When AgNiS2 (space group P6_3/mmc, #194) is calculated with DFT-r2SCAN, the formation energy per atom is -0.29 eV atom⁻¹.

We ran revTPSS on ZrTaNi2Si4 (space group P4mm, #99) (remark: doubtful: it includes the strain energy of another functional's geometry) and found that its formation energy per atom is -0.69 eV atom⁻¹.

When Rh3Cu2Ag2 (space group Amm2, #38) is calculated with DFT (LDA) (remark: doubtful: it includes the strain energy of another functional's geometry), the formation energy per atom is 0.18 eV atom⁻¹.

When CuPo (space group F-43m) is calculated with DFT-HSE06, the formation energy per atom is 0.13 eV atom⁻¹.

We ran DFT (LDA) on BaScRhO6 (space group P312, #149) (remark: doubtful: it includes the strain energy of another functional's geometry) and found that its formation energy per atom is -2.10 eV atom⁻¹.

We ran PET-OMat-S (machine-learned potential) on IrCo2RuSi4 (space group Pmmm, #47) and found that its formation energy per atom is -0.37 eV atom⁻¹.

We ran SevenNet-l3i5 (machine-learned potential) on Y6Cu2ZnAg3 (space group I4mm, #107) and found that its formation energy per atom is -0.32 eV atom⁻¹.

We ran DFT-HSE06 on BaSrAl2F10 (space group C2) and found that its formation energy per atom is -3.87 eV atom⁻¹.

We ran BEEF-vdW on Sn3VSe3Te5 (space group P3m1, #156) (remark: doubtful: it includes the strain energy of another functional's geometry) and found that its formation energy per atom is -0.07 eV atom⁻¹.

When TiMo2Si3C6 (space group P3m1, #156) is calculated with DFT-PBEsol, the formation energy per atom is 0.05 eV atom⁻¹.

We ran mBEEF on Hf4Mo (space group R-3m, #166) (remark: doubtful: it includes the strain energy of another functional's geometry) and found that its formation energy per atom is 0.00 eV atom⁻¹.

When CsAsCl6 (space group R-3m, #166) is calculated with PET-MAD-S 1.6 (machine-learned potential), the formation energy per atom is -1.08 eV atom⁻¹.